[PBEsol0] BiSb5Se6Te3 (space group P1): theoretical largest gap near E_F = 1.322 eV, theoretical highest occupied to lowest unoccupied eigenvalue gap = 1.322 eV
[PBEsol] ScYCS (space group R3m) (remark: without LO-TO splitting): maximum zone-center phonon frequency (no LO-TO splitting) = 494 cm⁻¹
[HSE06] MoFr2OCl5(1 0 0) slab (space group I4mm), 10.9 Å film: electron affinity = 4.12 eV
[GAM] MnRbCs2O4(1 0 0) slab (space group Imm2), 15.7 Å film: theoretical energy gap = 0.69 eV